Task: estimate the vdW-DF3-opt1 result for the (11-20) surface of 2H-YCuO2 in P63/mmc (8.8 Å film).
Answer: CBM depth below vacuum 2.15 eV

Q: What does PBEsol give for the (110) surface plane of Fr2Te3 in Cmc2_1, orthorhombic (20.8 Å slab)?
A: The CBM depth below vacuum is 3.37 eV.

Q: What does HSE06 give for the (10-10) surface plane of ThNF (thorium nitride fluoride) in R-3m, rhombohedral (5.7 Å slab)?
A: The CBM depth below vacuum is 2.77 eV.

Q: What does HSE06+D3 give for a sheet of CaI2 in R-3m (1 layer)?
A: The CBM depth below vacuum is 2.37 eV.